r2SCAN run on iron rhodium (FeRh) (P4/nmm) finished: formation energy = -0.11 eV/atom
r²SCAN+rVV10 run on Ag1 Te2 Y1 (P-3m1) finished: formation energy = -1.01 eV/atom
r²SCAN+rVV10 run on B2 Ba1 Ge1 O6 (R-3c) finished: formation energy = -2.62 eV/atom
r2SCAN run on SrLaN3 (Cmcm) finished: formation energy = -0.90 eV/atom
r2SCAN run on Ge11 Hg1 O48 Ti11 W1 (Amm2) finished: formation energy = -2.42 eV/atom
r2SCAN run on Ba1 Ge1 Sn1 (P3m1) finished: formation energy = -0.65 eV/atom
r2SCAN run on Ba4 O1 Zn2 (I4/mmm) finished: formation energy = -0.84 eV/atom
r2SCAN run on CsSc2ThAsTe3 (R3m) finished: formation energy = -1.46 eV/atom